Calculated properties

formula	symmetry	method	result
AgW3	Fm-3m	GGA-PBEsol	formation energy 0.67 eV per atom
YTiH6	Fm-3m, cubic	SCAN+rVV10	near-Fermi-level density of states (DOS, window half-width ≈ 0.2 eV) 0.604 states/eV per atom; spin polarisation near the Fermi level 97.43 %; largest local magnetic moment (spin contribution) 0.691 Bohr magnetons
Tl2MnSnTe4	I-42m, tetragonal	PBEsol+DMFT	largest paramagnetic-state d-shell local moment at long times 4.800 Bohr magnetons; largest instantaneous d-shell magnetic moment 4.821 Bohr magnetons
Cs2Li4Ac2BiSb3	Cm	r2SCAN meta-GGA	reciprocal of the direction-averaged inverse hole effective mass 0.304 m_e